First-principles data

Task: estimate the r2SCAN + a Boltzmann size-effect model result for CaNi2Si2 (No. 139) ((101) surface orientation, [010] transport direction, no grain boundaries, purely diffuse surface scattering) (remark: not checked against measurements; its bulk resistivity comes from a calculation that missed its lab check).
Answer: resistivity at 295 K for a film thickness of 5 nm 23.0 μΩ·cm, resistivity at 295 K for a film thickness of 10 nm 18.3 μΩ·cm and resistivity at 295 K for a film thickness of 20 nm 15.8 μΩ·cm

Q: What does r2SCAN + a Boltzmann size-effect model give for FeB-type hafnium monosilicide (J ⟂ [010] within the (001) surface plane, single crystal, Fuchs-Sondheimer-type diffuse surfaces with p = 0) (remark: not checked against measurements; its bulk resistivity comes from a calculation that missed its lab check)?
A: The resistivity at 295 K for a film thickness of 5 nm is 42.1 μΩ·cm, the resistivity at 295 K for a film thickness of 10 nm is 31.4 μΩ·cm and the resistivity at 295 K for a film thickness of 20 nm is 25.1 μΩ·cm.

Task: estimate the r2SCAN + a Boltzmann size-effect model result for C54 TiSi2 (Fddd) ((001) top surface, current in that plane and perpendicular to [110], single crystal with fully diffuse surfaces, with a the shortest axis and c the longest) (remark: not checked against measurements; its bulk resistivity comes from a calculation that missed its lab check).
Answer: resistivity at 295 K for a film thickness of 5 nm 18.0 μΩ·cm, resistivity at 295 K for a film thickness of 10 nm 14.6 μΩ·cm and resistivity at 295 K for a film thickness of 20 nm 12.6 μΩ·cm

Task: estimate the r2SCAN + a Boltzmann size-effect model result for NiB (Cmcm) ((100) top surface, current in that plane and perpendicular to [001], single crystal with fully diffuse surfaces) (remark: not checked against measurements; its bulk resistivity comes from a calculation that missed its lab check).
Answer: resistivity at 295 K for a film thickness of 5 nm 18.9 μΩ·cm, resistivity at 295 K for a film thickness of 10 nm 14.4 μΩ·cm and resistivity at 295 K for a film thickness of 20 nm 12.0 μΩ·cm

Task: estimate the r2SCAN + a Boltzmann size-effect model result for CaCu5 (No. 191) (J ⟂ [-12-10] within the (10-11) surface plane, single crystal, Fuchs-Sondheimer-type diffuse surfaces with p = 0) (remark: not checked against measurements; its bulk resistivity comes from a calculation that missed its lab check).
Answer: resistivity at 295 K for a film thickness of 5 nm 20.2 μΩ·cm, resistivity at 295 K for a film thickness of 10 nm 13.0 μΩ·cm and resistivity at 295 K for a film thickness of 20 nm 9.21 μΩ·cm

Q: What does r2SCAN + a Boltzmann size-effect model give for body-centered cubic elemental lithium (J ⟂ [1-11] within the (110) surface plane, single crystal, Fuchs-Sondheimer-type diffuse surfaces with p = 0)?
A: The resistivity at 295 K for a film thickness of 5 nm is 18.9 μΩ·cm, the resistivity at 295 K for a film thickness of 10 nm is 14.7 μΩ·cm and the resistivity at 295 K for a film thickness of 20 nm is 12.3 μΩ·cm.

Task: estimate the r2SCAN + a Boltzmann size-effect model result for V3PN (No. 63) ((101) surface orientation, [10-1] transport direction, no grain boundaries, purely diffuse surface scattering) (remark: not checked against measurements; its bulk resistivity comes from a calculation that missed its lab check; the mean free path is too short for Boltzmann transport to be reliable).
Answer: resistivity at 295 K for a film thickness of 5 nm 62.2 μΩ·cm, resistivity at 295 K for a film thickness of 10 nm 57.1 μΩ·cm and resistivity at 295 K for a film thickness of 20 nm 54.7 μΩ·cm

Task: estimate the r2SCAN + a Boltzmann size-effect model result for S-Al2CuMg ((111) surface orientation, [1-10] transport direction, no grain boundaries, purely diffuse surface scattering) (remark: not checked against measurements; its bulk resistivity comes from a calculation that missed its lab check).
Answer: resistivity at 295 K for a film thickness of 5 nm 24.3 μΩ·cm, resistivity at 295 K for a film thickness of 10 nm 16.6 μΩ·cm and resistivity at 295 K for a film thickness of 20 nm 12.4 μΩ·cm

Task: estimate the r2SCAN + a Boltzmann size-effect model result for Pd5AgP (No. 123) ((111) surface orientation, [1-10] transport direction, no grain boundaries, purely diffuse surface scattering) (remark: not checked against measurements; its bulk resistivity comes from a calculation that missed its lab check).
Answer: resistivity at 295 K for a film thickness of 5 nm 23.4 μΩ·cm, resistivity at 295 K for a film thickness of 10 nm 16.5 μΩ·cm and resistivity at 295 K for a film thickness of 20 nm 12.7 μΩ·cm

Q: What does r2SCAN + a Boltzmann size-effect model give for β′-MgAg ((001) surface orientation, [100] transport direction, no grain boundaries, purely diffuse surface scattering) (remark: not checked against measurements; its bulk resistivity comes from a calculation that missed its lab check)?
A: The resistivity at 295 K for a film thickness of 5 nm is 11.6 μΩ·cm, the resistivity at 295 K for a film thickness of 10 nm is 7.89 μΩ·cm and the resistivity at 295 K for a film thickness of 20 nm is 5.85 μΩ·cm.

Task: estimate the PBEsol + a Boltzmann size-effect model result for LuRu (No. 221) (single-crystalline, specularity parameter p = 0, average over crystal orientations) (remark: not checked against measurements; its bulk resistivity comes from a calculation that missed its lab check).
Answer: resistivity at 295 K for a film thickness of 5 nm 16.3 μΩ·cm, resistivity at 295 K for a film thickness of 10 nm 12.7 μΩ·cm, resistivity at 295 K for a film thickness of 20 nm 10.9 μΩ·cm and resistivity at 295 K for a film thickness of 50 nm 9.78 μΩ·cm

Q: What does r2SCAN + a Boltzmann size-effect model give for α-yttrium dicarbide (J ⟂ [1-11] within the (110) surface plane, single crystal, Fuchs-Sondheimer-type diffuse surfaces with p = 0) (remark: not checked against measurements; its bulk resistivity comes from a calculation that missed its lab check)?
A: The resistivity at 295 K for a film thickness of 5 nm is 21.1 μΩ·cm, the resistivity at 295 K for a film thickness of 10 nm is 17.7 μΩ·cm and the resistivity at 295 K for a film thickness of 20 nm is 16.0 μΩ·cm.

Task: estimate the r2SCAN + a Boltzmann size-effect model result for ZrIr (No. 63) (J ⟂ [100] within the (001) surface plane, single crystal, Fuchs-Sondheimer-type diffuse surfaces with p = 0) (remark: not checked against measurements; its bulk resistivity comes from a calculation that missed its lab check).
Answer: resistivity at 295 K for a film thickness of 5 nm 97.8 μΩ·cm, resistivity at 295 K for a film thickness of 10 nm 71.4 μΩ·cm and resistivity at 295 K for a film thickness of 20 nm 56.9 μΩ·cm

Q: What does RPBE + a Boltzmann size-effect model give for LaOs2Si2 (No. 139) (single-crystalline, specularity parameter p = 0, average over crystal orientations) (remark: not checked against measurements; its bulk resistivity comes from a calculation that missed its lab check)?
A: The resistivity at 295 K for a film thickness of 5 nm is 38.9 μΩ·cm, the resistivity at 295 K for a film thickness of 10 nm is 30.3 μΩ·cm, the resistivity at 295 K for a film thickness of 20 nm is 25.9 μΩ·cm and the resistivity at 295 K for a film thickness of 50 nm is 23.4 μΩ·cm.

Q: What does r2SCAN + a Boltzmann size-effect model give for A15 Mo3Al (J ⟂ [100] within the (001) surface plane, single crystal, Fuchs-Sondheimer-type diffuse surfaces with p = 0) (remark: not checked against measurements; its bulk resistivity comes from a calculation that missed its lab check)?
A: The resistivity at 295 K for a film thickness of 5 nm is 41.8 μΩ·cm, the resistivity at 295 K for a film thickness of 10 nm is 31.1 μΩ·cm and the resistivity at 295 K for a film thickness of 20 nm is 25.7 μΩ·cm.

Task: estimate the r2SCAN + a Boltzmann size-effect model result for eta2-CuAl (C2/m) (averaged over orientations, single crystal with fully diffuse surfaces) (remark: not checked against measurements; its bulk resistivity comes from a calculation that missed its lab check).
Answer: resistivity at 295 K for a film thickness of 5 nm 15.9 μΩ·cm, resistivity at 295 K for a film thickness of 10 nm 10.8 μΩ·cm, resistivity at 295 K for a film thickness of 20 nm 7.92 μΩ·cm and resistivity at 295 K for a film thickness of 50 nm 6.02 μΩ·cm